With r2SCAN+rVV10, we obtain for a surface Si atom (bonded to 3 Co and 3 Si, and to Cl of the adsorbate; 0.1 Å below the adsorbate-free surface's top heavy atom) beside adsorbed atomic Cl on pristine CoSi2(111) terminated by a complete Si–Co–Si triple layer (θ = 0.91 nm⁻²) a minimum Si–Co bond length of 2.22 Å, a longest Si–Co bond length of 2.33 Å, a minimum Si–Si bond length of 2.55 Å, a d_max(Si–Si) of 2.59 Å and a d(Si–Cl_ads) of 2.16 Å.